First-principles data

ScBa₂BiO₆ (No. 123), P4/mmm order with 67% unlike pairs
functional: GGA-PBEsol
configurational energy relative to the ordered P4/mmm structure containing 33% unlike pairs: -21.21 meV per atom